## Ta4GaAl in P4/mcc
r²SCAN results
quadrupole coupling size (Ga): 27.9 MHz
highest NQR line (Ga): 13.9 MHz
field gradient Vzz (Al): 1.42 ×10²¹ V/m²
field gradient's asymmetry (Al): 0.00
quadrupole coupling size (Al): 5.03 MHz
highest NQR line (Al): 1.51 MHz

## ThZn4Ga3 in P4/mmm
r²SCAN results
quadrupole coupling size (Zn): 7.62 MHz
highest NQR line (Zn): 2.18 MHz

## GdMn3V4O12 in R-3
r2SCAN+U results
quadrupole coupling size (Mn): 88.5 MHz
highest NQR line (Mn): 25.9 MHz

## Ni2CoSe6 in C2/m
r2SCAN+rVV10 results
quadrupole coupling size (Co): 28.5 MHz
highest NQR line (Co): 6.09 MHz